rSCAN predicts that Cd5BeS3Te3 in No. 8 (remark: doubtful: it includes the strain energy of another functional's geometry) has a heat of formation of -0.66 eV/atom.
HSEsol predicts that a slab cut parallel to the (001) plane of LaRuSn (thickness ≈ 10 Å, indices referred to the ordered cell, Ce substituted for the outermost La) has an electron work function of 2.92 eV.
HSE06 predicts that the (010) surface plane of InAl2N3 in No. 9 (14.6 Å thick film) has an electron affinity (EA) of 3.21 eV.
r2SCAN+rVV10 predicts that Fe substituting for Mo (site 1 of 2) in Mo2SnS6 in P3m1 (1 in 8) (remark: doubtful: the moment doesn't fit the electron count, so bands are partly filled on this k-mesh) has a total spin magnetic moment of the cell of 2.125 μ_B and a maximum site-projected spin moment of 2.679 μ_B.
r2SCAN gives the (11-20) surface plane of Hf2ZrTiN4 in No. 156 (7.7 Å thick film) an electron work function of 3.95 eV.
DD-RSH-CAM gives substitutional ruthenium on the zirconium site in ZrGeO4 in No. 15 (substituted fraction x = 1/4) (remark: doubtful) a calculated widest DOS gap near the Fermi level EF of 3.683 eV.
LDA gives substitutional silicon on the aluminum site (next to 3 P and 1 Sb) in Al5PAsSb3 in No. 160 (substituted fraction x = 1/20) (remark: doubtful: it includes the strain energy of another functional's geometry) a substitutional energy of 1.73 eV.
PET-MAD-S 1.6 (machine-learned potential) predicts that In3Al2P5 in No. 12 has a lowest zone-center optical phonon frequency (negative if imaginary) of 75.24 1/cm.